With HSE06 on r2SCAN geometries, we obtain for an O atom (bonded to 1 In, 1 Ga and 2 Zn; 3.90 Å from the defect) at interstitial H (charge -1; as H on metal; nearest metals Zn at 1.8 Å, In at 2.0 Å, In at 2.4 Å, Ga at 2.7 Å and Ga at 2.7 Å) in InGaZnO₄ quenched into the amorphous state at 3 K ps⁻¹ (remark: such values missed their lab check; a learned potential made the glass; usually not the lowest form at this charge) a ¹⁷O C_Q of 1.99 MHz.